Simulation summary

- SnHg₃Te₂F₆ in No. 164: r2SCAN+rVV10 m*_DOS (electrons) 0.76 m0, effective density of states at the conduction band edge at 300 K 1.7e+19 cm⁻³, ΔE to next CB 1.01 eV, effective mass (holes) 1.8 m0, effective hole mass for density of states calculations 6.5 m0, hole effective density of states (Nv) at 300 K 4.2e+20 cm⁻³
- TlCs₂P in No. 44: r2SCAN+rVV10 m*_DOS (electrons) 1.4 m0, effective density of states at the conduction band edge at 300 K 4.3e+19 cm⁻³, ΔE to next CB 0.96 eV, effective mass (holes) 1.6 m0, effective hole mass for density of states calculations 4.1 m0, hole effective density of states (Nv) at 300 K 2.1e+20 cm⁻³